With PET-MAD-S 1.6+D3(BJ) (machine-learned potential), we obtain for a Zn(Au) center in orthorhombic CuAuO in Cmme, #67 (1 out of 8) a substitution energy E_sub of -1.26 eV.
Calculations on an In(Cd) center in trigonal MgCdSSe in P3m1, #156 (1 out of 9) with DFT-PBE (remark: doubtful: the moment doesn't fit the electron count, so bands are partly filled on this k-mesh) yield a total magnetic moment per cell of 0.726 μ_B and a maximum local spin moment of 0.174 μ_B.